Computed values

rhombohedral K₄Sb₂Zn [No. 166] / r2SCAN+rVV10 / volume 41.8 Å³ per atom
rhombohedral F₃Ga₂O₄P [No. 146] / DFT-r2SCAN / energy of formation -2.46 eV per atom
Ta4Si3 [P6/mmm] / DFT-r2SCAN / net moment 0.00 μB per atom
orthorhombic F₇PdRu [No. 74] / r2SCAN+rVV10 / calculated band gap 0.00 eV
Zr2Re3Ru [P63/mmc] / DFT-PBE / energy of formation -0.38 eV per atom
monoclinic PReSe [No. 14] / DFT-r2SCAN / energy of formation -0.32 eV per atom
cubic Hf₃Pd₄Sn₄ [No. 215] / DFT-r2SCAN / volume 22.9 Å³ per atom
orthorhombic Ni₄P₃Sn [No. 31] / DFT-r2SCAN / net moment 0.00 μB per atom
monoclinic Cl₆KTi₃ [No. 12] / r2SCAN+rVV10 / energy of formation -1.79 eV per atom
tetragonal BeGd₂Ir₃Si₄ [No. 115] / DFT-r2SCAN / volume 16.2 Å³ per atom
monoclinic As₂CoFeNa [No. 11] / DFT-PBE / energy of formation -0.28 eV per atom
β-Nd, treated as non-magnetic / DFT-PBE / energy of formation 0.13 eV per atom
orthorhombic Br₃CrTeV [No. 46] / r2SCAN+U+rVV10 / density 4.90 g/cm³ / states at Fermi level 0.212 per eV per atom
tetragonal CsNaTe [No. 129] / DFT-r2SCAN / calculated band gap 2.59 eV
orthorhombic B₆Li₃Ni₈ [No. 21] / DFT-PBE / net moment 0.00 μB per atom
Hg5Al2I2Br6 [P-1] / r2SCAN+D4 / energy of formation -0.75 eV per atom
MnIr3 [Pm-3m] / DFT-r2SCAN / volume 13.9 Å³ per atom
orthorhombic Br₇Rb₃V₂ [No. 65] / r2SCAN+U / density 3.82 g/cm³ / energy above competing phases 37 meV/atom
Tl4Ca3Mn2S7 [P3m1] / DFT-r2SCAN / calculated least direct gap 0.92 eV
monoclinic O₄Pb₂Si [No. 9] / DFT-PBE / density 6.32 g/cm³ / cohesive energy 5.11 eV/atom [experiment: O4Pb2Si (phase not stated): density 7.6 g/cm³]
monoclinic AlITe [No. 11] / r2SCAN+rVV10 / energy of formation -0.63 eV per atom
U3Zr2Ir15 [P4/mmm] / DFT-r2SCAN / energy of formation -0.75 eV per atom
Rb2LiFeMo3O12 [Pnma] / r2SCAN+U / energy of formation -2.07 eV per atom
K2NiF4-type La₂NiO₄ / r2SCAN+U+rVV10 / density 7.11 g/cm³ / energy above competing phases 6 meV/atom [experiment: La2NiO4 (Fmmm): density 7.02 g/cm³ (powder, 298 K, from literature cell parameters, X-ray density)]